Simulation summary

Compound; Symmetry; Case; Functional; Remark; Result
CaF2-type NiSi2; -; Ru_Si, sublattice concentration 1/16; rev-vdW-DF2; -; average DOS within approximately ±0.4 eV of the Fermi level 0.374 states/eV per atom
Fe3Mn3Ni; R3m; Ru_Fe (next to 6 Fe, 5 Mn and 3 Ni), sublattice concentration 1/12; r²SCAN; doubtful: the cells may be in different spin or electronic states, so their differences needn't come from the stated change; "average DOS within approximately ±0.4 eV of the Fermi level 0.750 states/eV per atom; spin polarisation in the vicinity of the Fermi level -37.31 %; net spin magnetisation per cell 77.73 μ_B; maximum local spin moment 3.720 μ_B"
Ti2V3Mo2; C2/m; -; r²SCAN; -; average DOS within approximately ±0.4 eV of the Fermi level 1.320 states/eV per atom
CaY2InN; P4/mmm; Hf substituting for Ca, 16.7% Hf; r²SCAN; -; average DOS within approximately ±0.4 eV of the Fermi level 0.267 states/eV per atom